At the HSE06-D3(BJ)//r2SCAN+rVV10 with a ωB97M-V cluster correction level, the etch step (*O)SiCl3 + Cl2(g) → *OCl + SiCl4(g) (Cl2 breaking the last Si-O back bond; once the site has reacted with 2 HCl) on (101) face of low cristobalite (SiO₂) bearing 4.9 Cl atoms per nm² (A_cell = 1.63 nm²) (remark: not checked against measurements) shows a reactant adsorption energy (negative if bound) of -0.28 eV, an E_rxn (non-interacting products minus non-interacting reactants) of 1.51 eV, a relative energy of the adsorbed product state (separated reactants = 0) of 1.16 eV and a desorption energy of the gas-phase product of 0.35 eV.